{"formula": "V_O near the m-HfO2(001)/a-SiO2 interface", "case": "0.6 Å into the amorphous SiO2 from interface 1, at a site bonded to 1 Hf + 1 Si", "xc": "HSE06", "remark": "one site in one model; a metastable level; this method missed its lab check; includes rebonding", "vertical level above valence band of monoclinic HfO2 (charge 0 to +1) [eV]": 1.51, "relaxation energy after the vertical transition (charge 0 to +1) [eV]": 1.88, "mass-weighted displacement ΔQ between the charge states (+1/0) [amu^½ Å]": 12.8}